At the transition-state theory on RPBE//r2SCAN+rVV10 level, the reaction SnH4(g) + H* → SnH3* + H2(g) (exchange with a surface group; the two bonds swap partners) at a surface Ge atom on hydrogen-covered germanium (001) 2×1 surface (2.56 nm² supercell) (remark: not checked against measurements) shows a log10 of the gas-surface reaction rate in s⁻¹ per free site at a reactant gas pressure of 1 Torr and 300 °C of -12.9, a log10 of the gas-surface reaction rate in s⁻¹ per free site at a reactant gas pressure of 1 Torr and 400 °C of -10.5 and a log10 of the gas-surface reaction rate in s⁻¹ per free site at a reactant gas pressure of 1 Torr and 500 °C of -8.8.

According to transition-state theory on HSE06-D3(BJ)//r2SCAN+rVV10, the etch step Br2(g) → Br (on a further Si and a further Si) + Br (on a further Si), with the surface's Si-Si parted (the first reaction of Br2 near the Si-Si back bond of (*Si)2SiBr2; once the site has reacted with 1 HBr) on Si(100)-(2×1), with one H on each dimer atom (1.18 nm² cell) (remark: r2SCAN+rVV10 missed its lab check on barriers; a lower path may exist; another bond may react more easily) has a log₁₀[r(1 Torr, 25 °C)/s⁻¹] for reaction from the gas phase (r per free site) of -1.0, a log₁₀[r(1 Torr, 250 °C)/s⁻¹] for reaction from the gas phase (r per free site) of 0.2, a log₁₀[r(1 Torr, 600 °C)/s⁻¹] for reaction from the gas phase (r per free site) of 0.9, a log10 of the rate constant in s⁻¹ for reaction from the adsorbed state at 25 °C of 2.2, a log10 of the rate constant in s⁻¹ for reaction from the adsorbed state at 250 °C of 6.3 and a log10 of the rate constant in s⁻¹ for reaction from the adsorbed state at 600 °C of 8.5.

According to transition-state theory on RPBE//r2SCAN+rVV10, the reaction O-W(NtBu)2(NMe2)* + NH3 → O-W(NtBu)2(NH2)* + HNMe2 (co-reactant's ligand exchange; following O-H* + W(NtBu)2(NMe2)2 → O-W(NtBu)2(NMe2)* + HNMe2; the grafted W is bonded to one O of the surface) on α-cristobalite SiO2(101) slab with 4.9 single Si–OH groups per square nanometer of surface (cell area 1.63 nm²) (remark: r2SCAN+rVV10 missed its lab check on barriers; a higher saddle may lie on the way) has a log10 of the pseudo-first-order rate constant (s⁻¹) for reaction of a free site with the gas at 1 Torr and 100 °C of -13.1, a log10 of the pseudo-first-order rate constant (s⁻¹) for reaction of a free site with the gas at 1 Torr and 200 °C of -10.1, a log10 of the pseudo-first-order rate constant (s⁻¹) for reaction of a free site with the gas at 1 Torr and 300 °C of -8.2, a log10 of the pseudo-first-order rate constant (s⁻¹) for reaction of a free site with the gas at 1 Torr and 400 °C of -6.8, a log10 of the rate constant (s⁻¹) for reaction from the adsorbed state at 100 °C of -6.6 and a log10 of the rate constant (s⁻¹) for reaction from the adsorbed state at 200 °C of -2.9.

At the transition-state theory on HSE06-D3(BJ)//r2SCAN+rVV10 with a CCSD(T) cluster correction level, the etch step (*C)3Si• + CH3F(g) → (*C)3SiF + CH3(g) (the dangling bond taking F from CH3F) on 4H-SiC(0001), with one H on each top Si atom (0.98 nm² cell) (remark: this method missed its lab check on barriers; a barrierless path may exist; on the hexagonally stacked one of this polytype's two terraces; semilocal DFT tends to lower or remove radicals' barriers) shows a log₁₀[r(1 Torr, 25 °C)/s⁻¹] for reaction from the gas phase (r per free site) of -9.3, a log₁₀[r(1 Torr, 250 °C)/s⁻¹] for reaction from the gas phase (r per free site) of -3.6, a log₁₀[r(1 Torr, 600 °C)/s⁻¹] for reaction from the gas phase (r per free site) of -0.4 and a log10 of the rate constant in s⁻¹ for reaction from the adsorbed state at 25 °C of -2.1.

According to transition-state theory on rev-vdW-DF2//r2SCAN+rVV10, the ligand transfer Cl* + CF3COOH → CF3COO* + HCl, which hands CF3COO to a top Co atom (originally bonded to 5 Cl) on CoCl2 surface with (10-14) orientation (1.49 nm² supercell) (remark: r2SCAN+rVV10 missed its lab check on barriers; a lower path may exist; the products lie above the transition state) has a log10 of the rate of passing over the activation barrier in s⁻¹ per available site, gas reactant at 1 Torr, 150 °C of -1.3, a log10 of the rate of passing over the activation barrier in s⁻¹ per available site, gas reactant at 1 Torr, 250 °C of -1.1, a log10 of the rate of passing over the activation barrier in s⁻¹ per available site, gas reactant at 1 Torr, 350 °C of -0.9, a log10 of the rate constant (s⁻¹) from the adsorbed state at 150 °C of 3.7, a log10 of the rate constant (s⁻¹) from the adsorbed state at 250 °C of 5.4 and a log10 of the rate constant (s⁻¹) from the adsorbed state at 350 °C of 6.5.

At the transition-state theory on HSE06-D3(BJ)//r2SCAN+rVV10 level, the reaction H2S(g) → SH* + H* (dissociative adsorption; SH goes to the Ga atom and H to the As atom) at two bonded surface atoms (bare Ga and bare As) on clean GaAs(110) (1.35 nm² cell) (remark: r2SCAN+rVV10 missed its lab check on barriers) shows a log10 of the gas-surface reaction rate in s⁻¹ per free site at a reactant gas pressure of 1 Torr and 400 °C of 1.5, a log10 of the gas-surface reaction rate in s⁻¹ per free site at a reactant gas pressure of 1 Torr and 550 °C of 1.7, a log10 of the gas-surface reaction rate in s⁻¹ per free site at a reactant gas pressure of 1 Torr and 700 °C of 1.9, a log10 of the rate constant in s⁻¹ from the adsorbed state at 400 °C of 5.6, a log10 of the rate constant in s⁻¹ from the adsorbed state at 550 °C of 6.9 and a log10 of the rate constant in s⁻¹ from the adsorbed state at 700 °C of 7.9.

At the transition-state theory on r2SCAN+rVV10 level, the reaction Si-N-H* + TaCl5 → Si-N-TaCl4* + HCl (next cycle's ligand exchange; following N-H* + SiCl4 → N-SiCl3* + HCl and then N-SiCl3* + NH3 → N-SiCl2(NH2)* + HCl and then N-SiCl2(NH2)* + NH3 → N-SiCl(NH2)2* + HCl and then N-SiCl(NH2)2* + NH3 → N-Si(NH2)3* + HCl; the grafted Si is bonded to one NH of the surface) on β-Si3N4(0001) with NH2 at 6.0 × 10¹⁴ cm⁻² and NH at 6.0 × 10¹⁴ cm⁻² (cell area 1.50 nm²) (remark: this method missed its lab check on barriers; a higher saddle may lie on the way; the products lie above the transition state) shows a log10 of the pseudo-first-order rate constant (s⁻¹) for reaction of a free site with the gas at 1 Torr and 400 °C of 4.3, a log10 of the rate constant (s⁻¹) for reaction from the adsorbed state at 100 °C of -1.8, a log10 of the rate constant (s⁻¹) for reaction from the adsorbed state at 200 °C of 1.2, a log10 of the rate constant (s⁻¹) for reaction from the adsorbed state at 300 °C of 3.1 and a log10 of the rate constant (s⁻¹) for reaction from the adsorbed state at 400 °C of 4.5.

At the transition-state theory on r2SCAN+rVV10 level, the etch step (*C)2CH2 + H(g) → (*C)CH3 + *C• (H• breaking the C-C back bond; once the site has reacted with 1 H2) on H-terminated diamond(100)-(2×1) with one H per dimer atom (1.01 nm² supercell) (remark: this method missed its lab check on barriers; semilocal DFT tends to lower or remove radicals' barriers) shows a log10 of the rate of passing over the activation barrier in s⁻¹ per available site, gas reactant at 1 Torr, 25 °C of -17.7, a log10 of the rate of passing over the activation barrier in s⁻¹ per available site, gas reactant at 1 Torr, 250 °C of -7.9 and a log10 of the rate of passing over the activation barrier in s⁻¹ per available site, gas reactant at 1 Torr, 600 °C of -2.8.

At the transition-state theory on RPBE//r2SCAN+rVV10 level, the etch step H(g) → H (on the site's own Ge), with the surface's Ge-Si and Ge-Cl parted, and Si-Cl formed (the first reaction of H• near the Ge-Si back bond of (*Si)GeCl3; once the site has reacted with 2 Cl2) on Si0.5Ge0.5(100)-(2×1) surface, each dimer atom capped by one Cl (Ge site with initial d(Ge–Cl) = 2.17, 2.17, 2.17 Å and d(Ge–Si) = 2.52 Å, 1.22 nm² supercell) (remark: r2SCAN+rVV10 missed its lab check on barriers; another bond may react more easily; includes the strain of a crowded layer; one random arrangement of the alloy; semilocal DFT tends to lower or remove radicals' barriers; the path was followed in a higher electronic state) shows a log10 of the rate of passing over the activation barrier in s⁻¹ per available site, gas reactant at 1 Torr, 25 °C of -2.7, a log10 of the rate of passing over the activation barrier in s⁻¹ per available site, gas reactant at 1 Torr, 250 °C of 0.6 and a log10 of the rate of passing over the activation barrier in s⁻¹ per available site, gas reactant at 1 Torr, 600 °C of 2.4.